DFT results

r2SCAN meta-GGA gives SiGeAs$_2$O in P2$_1$, #4 a computed energy band gap of 1.16 eV.
DFT (PBE) predicts that Pd$_2$Rh in C2/m, #12 (uniaxially strained by -1.5% along [100]) has an average volume per atom of 14.8 Å^3/atom.